Calculated properties

At the r2SCAN+rVV10 level, NH3 adsorbed on bare α-Al2O3(1-102) (coverage 0.82 per nm², intact) shows a closest bonding distance of adsorbate N to surface Al of 1.99 Å, a closest H···O hydrogen-bonding contact, adsorbate N-H as donor of 1.94 Å and a largest-magnitude change in N-H bond length on adsorption (signed) of 0.020 Å. At the RPBE level, NH on clean NiAl(110) (coverage 1.08 per nm², intact) shows a closest bonding distance of adsorbate N to surface Al of 1.91 Å.